First-principles data

Within DD-r2SCANH with spin-orbit coupling, KTlGa2Te3 (C2/m) is found to have a calculated energy band gap of 1.41 eV.

La3ScAlS7 (P63) was studied in DFT (r2SCAN), where its mean atomic volume equals 23.6 Å³/atom.